Calculated properties

pristine monoclinic WO3(001), etch step *W + *OH + HBr(g) → *W-Br + H2O(g) (HBr turning OH into H2O; once the site has reacted with 1 HBr), 1.08 nm² cell | r²SCAN+rVV10 (remark: not checked against measurements; a better way to the gas may need less) | E_des of the gaseous product: 1.22 eV
polar orthorhombic (Pca21) HfO2 with Gd on 6.25% of the cation sites and compensating vacancies on 1.56% of the O sites, (001) film at +2% biaxial strain, one quasi-random Hf30Gd2O63 cell, uniform polarization reversal with the polar and spacer layers swapping roles | HSE06 on r²SCAN+rVV10 geometries (remark: not checked against measurements; the path passes a structure below both polar states; probably an upper bound; may be too low, as this method's own top may lie elsewhere) | ferroelectric switching barrier: 8.9 meV per formula unit
6-cation-layer CeO2(111) slab (fluorite, Fm-3m) in vacuum, 1×2 cell, bare | r²SCAN+rVV10 (remark: not checked against measurements) | separation of cation layers 1 and 2 (layer 1 outermost, mean of the two faces): 3.111 Å | separation of cation layers 2 and 3 (layer 1 outermost, mean of the two faces): 3.135 Å | separation of cation layers 3 and 4 (layer 1 outermost, mean of the two faces): 3.133 Å
Ba-alloyed rock-salt CaO containing 8 Ba in place of Ca per 16 formula units, one quasi-random cell, stress-free, space group P1, pseudocubic axes a ≤ b ≤ c, single domain at 0 K and fixed strain | r²SCAN+rVV10 with PBEsol's Born charges and ε∞ (remark: this method missed its lab check) | average static dielectric constant: 26.1 | static dielectric constant along a: 25.7 | b-axis static dielectric constant: 32.3 | zero-frequency relative permittivity for E ∥ c: 20.2
a-SiO2 between two Mo(110) contacts (1.8 extra O/nm²), added F atom (bonded to 2 Mo at 2.14 Å with an angle of 81°; 1.7 Å into the amorphous SiO2 from the electrode's outer plane) at interstitial F (1.7 Å into the amorphous SiO2 from the electrode's outer plane) in a stack | r²SCAN ΔSCF (remark: atoms' shifts narrowly missed their lab check; one small model of the interface; the stack has a lower, rebuilt form; the oxide's binding energies are probably too high) | F 1s BE (vs. EF, calibrated to one measured line): 683.94 eV
CHF3 + bare TiN(111) (Ti-terminated) system, coverage 1.08 per nm², intact | rev-vdW-DF2 (remark: the same calculation in r2SCAN+rVV10 missed its lab check) | energy of adsorption, negative when adsorption is favorable: -0.17 eV
ring fragment cyclo[CH2CH2CH2CH2CH2CH2] on Si-terminated C49 TiSi2(021), axes a < c < b | detailed balance with unit sticking on optB88-vdW//rev-vdW-DF2 (remark: the same calculation in rev-vdW-DF2 missed its lab check on binding energies) | common logarithm of the desorption rate coefficient k_des in s⁻¹ at 200 °C: 10.2 | common logarithm of the desorption rate coefficient k_des in s⁻¹ at 300 °C: 11.0 | common logarithm of the desorption rate coefficient k_des in s⁻¹ at 400 °C: 11.5
reactant complex of the gas-phase reaction Mo((CH3)3CN)2(N(CH3)2)2 + SiH3OH → Mo((CH3)3CN)2(N(CH3)2)(OSiH3) + HN(CH3)2, singlet; second reactant: a molecular model of a lone silanol, in its smallest model; surface modeled: silica | PBE0-D3(BJ)//ωB97X-D3(BJ) (remark: not checked against measurements) | enthalpy at 298 K with respect to the infinitely separated reactants: -39.3 kJ/mol
reaction MoF6* → MoF5* + F* on Si-terminated tetragonal MoSi2(112) precovered with 6.5 CH3 per nm², 1.24 nm² cell | r²SCAN+rVV10//rev-vdW-DF2 (remark: the same calculation in rev-vdW-DF2 missed its lab check on clean surfaces' barriers; the surface itself rearranges; the layer rearranges into a higher form than its reference, and a lower one may exist; the layer has a lower arrangement that the search missed; the saddle has no imaginary mode on a rigid slab; may include a further rebuilding of the surface; the saddle is mainly another motion than the bond's breaking) | activation energy (Ea) relative to the adsorbed reactant state: 0.52 eV
3C-gallium(III) phosphide, P_i, charge 0, Cs symmetry, further mode above the host's phonon bands: the only one, largest on a P with 4 Ga and 1 P as neighbours | r2SCAN | harmonic wavenumber ν̃: 421 cm^-1
silicon-doped In2O3 (Ia-3) containing 4.8×10²⁰ cm⁻³ of substitutional Si_In (1.56% of that sublattice), periodic array of neutral dopants, site beside 6 O, at the undoped r2SCAN lattice, site symmetry -3, no spin-orbit coupling | LAK on r²SCAN geometries (remark: not checked against measurements; another form is close in energy, and other methods may prefer it) | band velocity renormalization v/v_undoped at the Fermi surface (corrected for Brillouin-zone folding): 1 | spectral weight retained by the unfolded band at EF: 98 % | fraction of the band's weight on silicon at the Fermi surface: 0.5 % | pre-doping band weight on the replaced atom at EF: 1.0 %
the reaction AlCl3* → AlCl2* + Cl* on Al-terminated Ni2Al3(10-11) | r²SCAN+rVV10//rev-vdW-DF2 (remark: the same calculation in rev-vdW-DF2 missed its lab check) | activation energy (Ea) relative to the adsorbed reactant state: 0.53 eV | transition-state energy referenced to the vapor-phase reactant: -2.13 eV
wet-etch step in which aqueous F⁻ breaks the Ti-O bond of the TiO2 cluster model Ti(OH)3-OTi(OH)3, 2 further explicit waters, etchant at 1 mol/L, an alternative to the lowest path found, a path on which the metal first binds the new group | r²SCAN-D4/SMD//B3LYP-D4 (remark: this method missed its lab check; the metal has fewer neighbors than in many solids, so may react far more easily than its film; the metal may hold too few waters; ωB97M-V's barriers on metals are below measured ones; forms with a further bridge, which can be much lower, were left out) | overall free-energy barrier ΔG‡ (25 °C, largest climb from the reactants or any earlier minimum): 43.2 kJ/mol
monoclinic zirconium oxide [P21/c], Ti_Zr–N_O center, charge -1, on the O site with 4 Zr at 2.15 to 2.27 Å, atom: Ti with 1 N at 1.94 Å and 6 O at 1.96 to 2.39 Å, part of the defect | r²SCAN ΔSCF (remark: such values missed their lab check, which had only other elements) | Ti 2p core-level shift with respect to Ti_Zr in the 0 charge state: -0.88 eV | initial-state term of ΔEB(Ti 2p) (reference: Ti on the Zr site, defect charge 0): -0.76 eV | final-state contribution to the Ti 2p core-level shift relative to Ti on the Zr site in charge state 0: -0.12 eV
θ-aluminium oxide, Ta_i, in the lowest form on its migration path | r2SCAN (remark: a rival form or path lies close; the supercell may bias an open shell's anisotropy; not checked against measurements) | P_min (q = +2, EF at VBM), lowest principal value of the elastic dipole tensor Pij (P > 0 for expansion): 22.6 eV | elastic dipole P_mid (intermediate eigenvalue, positive for outward expansion of the crystal), charge +2, EF = VBM: 28.1 eV | maximum eigenvalue of the elastic dipole tensor Pij for q = +2 and EF = E_VBM (positive = expansive): 36.2 eV
the reaction CH2NH* → CH2* + NH* on Al/Cu-terminated η2-CuAl(001) (axes b < c < a) | harmonic transition-state theory on optB88-vdW//rev-vdW-DF2 (remark: the same calculation in rev-vdW-DF2 missed its lab check on barriers) | log10 of the forward rate constant in s⁻¹ at 200 °C: -1.9 | log10 of the forward rate constant in s⁻¹ at 300 °C: 0.9 | log10 of the forward rate constant in s⁻¹ at 400 °C: 2.9 | log10 of the reverse rate constant in s⁻¹ at 300 °C, per site at unit coverages: -0.9 | log10 of the probability of reaction per surface impingement from the gas at 300 °C: 0.0
clean Ag(111) surface after uptake of 3.5 N atoms/nm², removal of one surface atom as Ag(g), 0.86 nm² cell | rev-vdW-DF2//r²SCAN+rVV10 (remark: not checked against measurements; a rebuilt layer, which a real surface needn't reach; an upper bound; r2SCAN+rVV10's magnetism here may be an artefact) | ΔE_rem (minimum over sites found, any ligands supplied by the surface): 2.71 eV
amorphous Ga-Zn oxide (Ga:Zn = 1:2), O atom (bonded to 1 Ga and 2 Zn; 3.76 Å from the defect) at an O vacancy holding one H (charge +1; as H on metal; the missing O was bonded to 1 Ga and 2 Zn; nearest metals Ga at 1.7 Å, Zn at 1.9 Å, Zn at 3.3 Å, Zn at 3.3 Å and Ga at 3.3 Å) | r2SCAN (remark: not checked against measurements; a learned potential made the glass; without the cell's charged background, about 0.2 eV higher per unit of positive charge; with the core hole its sign may differ) | O 1s binding energy shift in the initial-state approximation, relative to the O mean in the pristine film: -0.04 eV | initial-state chemical shift of the O 1s XPS binding energy from the same atom's defect-free value: -0.13 eV
Ir3Ta [Pm-3m], cleavage on the (100) plane, L12 structure, cut between atomic planes 1.95 Å apart, with Ir and Ta outermost on one side and Ir on the other | PBEsol on rescaled r²SCAN geometries (remark: not checked against measurements) | relaxed work of separation W_sep in the 1×1 surface cell (both surfaces combined): 7.36 J/m^2 | unrelaxed work of separation (both surfaces combined): 7.64 J/m^2 | maximum traction under rigid separation (estimated at the r2SCAN peak-traction opening): 51.4 GPa
outward diffusion of O at the Rh(111) surface, the most weakly bound atom of an adsorbed layer of 14.2 O atoms/nm² (8 per cell), with the others left on the surface, from its most stable site 2.15 to 4.3 Å deep to that up to 2.15 Å deep | rev-vdW-DF2 (remark: not checked against measurements) | overall energy barrier without zero-point correction: 1.30 eV | zero-point energy correction to the barrier: -0.04 eV | pre-exp. factor (300 °C): 9.1e+12 s⁻¹
amorphous phase of In-Ga-Zn-O with 1:4:1 cation stoichiometry, Ga atom (bonded to 4 O; 3.10 Å from the defect) at interstitial H (charge +1; as a hydroxyl; nearest metals Ga at 2.3 Å, Ga at 2.4 Å, Zn at 2.5 Å, Zn at 2.6 Å and Ga at 3.1 Å) | r2SCAN (remark: such values missed their lab check; a learned potential made the glass) | ⁷¹Ga quadrupolar coupling constant C_Q: -18.5 MHz | electric-field-gradient (EFG) asymmetry η: 0.77
α-cristobalite SiO2(101) with a single-silanol density of 4.9 nm⁻², reaction Si-O-H* + Ti(OMe)4 → Si-O-Ti(OMe)3* + MeOH (next cycle's ligand exchange; following O-H* + SiCl4 → O-SiCl3* + HCl and then O-SiCl3* + H2O → O-SiCl2(OH)* + HCl and then O-SiCl2(OH)* + H2O → O-SiCl(OH)2* + HCl and then O-SiCl(OH)2* + H2O → O-Si(OH)3* + HCl; the grafted Si is bonded to one O of the surface), 1.63 nm² cell | rev-vdW-DF2//r²SCAN+rVV10 (remark: not checked against measurements) | reactant adsorption energy (negative if bound): -1.13 eV | energy of reaction ΔEr (reactants and products both separated): -0.52 eV | final-state energy with the by-product desorbed, referenced to the isolated reactants (best site found): -0.68 eV | energy of reaction with all products still adsorbed, relative to the isolated reactants: -1.19 eV | gaseous product desorption energy: 0.68 eV
wurtzite GaN alloyed with Be and Si at 25% and 25% of the cation sites, respectively, stress-free, one quasi-random Ga24Be12Si12N48 cell, uniform polarization reversal through the layered hexagonal structure | LDA (remark: not checked against measurements) | ferroelectric switching barrier: 471.6 meV per formula unit | reaction energy of polarization switching, E_final − E_initial, without dopant rearrangement: 2.2 meV per formula unit | spontaneous polarisation along c, taken as half the switched charge: 149.5 μC/cm2
amorphous phase of In-Ga-Zn-O with 1:3:2 cation stoichiometry, Zn atom (bonded to 5 O; 2.54 Å from the defect) at interstitial H (charge +1; as a hydroxyl; nearest metals Ga at 2.3 Å, Zn at 2.4 Å, Zn at 2.5 Å, Zn at 2.7 Å and Ga at 2.9 Å) | HSE06 on r²SCAN geometries (remark: such values missed their lab check; a learned potential made the glass; includes a lasting rearrangement of the glass) | ⁶⁷Zn C_Q: -16.7 MHz
zincblende indium(III) phosphide [F-43m], P_In–Be_In center, charge +1, Cs symmetry, local vibrational mode: the highest of 14 found about its light atoms | RPBE at r²SCAN's lattice (remark: further local modes may be missing; the cell may be too small) | harmonic vibrational frequency (64-site supercell, single k-point): 516 cm^-1
In-Zn-O in the amorphous phase (In:Zn at. ratio 2:1), 11 non-hydroxyl O atoms (those within 4 Å of the defect) at interstitial H (charge +1; as a hydroxyl; nearest metals In at 2.6 Å, In at 2.7 Å, In at 3.0 Å, In at 3.1 Å and In at 3.1 Å) | r2SCAN (remark: not checked against measurements; a learned potential made the glass; includes a lasting rearrangement of the glass; without the cell's charged background, about 0.2 eV higher per unit of positive charge) | average O 1s XPS binding-energy shift (initial-state approximation, referenced to the same atoms without the defect): -0.01 eV
Pt_i in amorphous Ti47N33O20, relaxed from the largest voids, mean over sites | RPBE on r²SCAN geometries (remark: the same calculation in r2SCAN missed its lab check; a learned potential made the glass; the glass settled further at some sites; a lower path may be missing; single hops understate the barrier to diffusion) | lowest hopping barrier (single jump): 1.92 eV | saddle-point solution energy of the lowest-barrier hop vs. bulk Pt: 2.74 eV
Mo (molybdenum) [Im-3m], Ir on Mo's site at the ⟨100⟩ edge dislocation, Burgers vector ⟨100⟩, line along ⟨011⟩, glide plane (011), one defect per 8.9 Å of line | PBEsol | nearest-neighbor distance of Ir in the bulk: 2.75 Å | q_Löwdin(Ir), bulk: 0.23 e
HfB2 (hafnium diboride) [P6/mmm], C trapped at a vacancy of B, C next to 3 B, including the vacancy's formation, C taken from CH4 with release of H2, removed B referred to the pure element | RPBE on rescaled r²SCAN geometries (remark: not checked against measurements) | solution energy without ZPE correction: 3.45 eV | ΔE_sol (with r2SCAN ZPE correction): 2.90 eV
In-Ga-O in the amorphous phase (In:Ga at. ratio 1:2), O atom (bonded to 1 In and 2 Ga; 1.83 Å from the defect) at an O vacancy holding two H (charge +2; as one H on metal and a hydroxyl; the missing O was bonded to 3 Ga; nearest metals Ga at 2.0 Å, Ga at 2.1 Å, Ga at 2.3 Å, Ga at 2.8 Å and Ga at 3.1 Å) | r2SCAN (remark: not checked against measurements; a learned potential made the glass; without the cell's charged background, about 0.2 eV higher per unit of positive charge; with the core hole its sign may differ) | O 1s binding energy shift in the initial-state approximation, relative to the O mean in the pristine film: 0.16 eV | initial-state chemical shift of the O 1s XPS binding energy from the same atom's defect-free value: 0.46 eV
MgZn7Se8 [F-43m], interstitial Fe, an ordered alloy | r²SCAN with HSE06 band edges (remark: a lower state may be missing; less sure for a partly filled d or f shell; the host's gap may be too narrow) | trap level Et − Ev (+2/+1): 1.07 eV | trap depth Ec − Et (+2/+1): 1.43 eV | trap level Et − Ev (+1/0): 2.44 eV | trap depth Ec − Et (+1/0): 0.06 eV
GaAlSb2 [P-4m2], Nb on Al's site, an ordered alloy | r²SCAN+rVV10 | shortest Nb–Sb bond length, q = +1: 2.72 Å | displacement of Nb from the lattice site in charge state +1: 0.05 Å | shortest Nb–Sb bond length, q = 0: 2.74 Å | displacement of Nb from the lattice site in charge state 0: 0.04 Å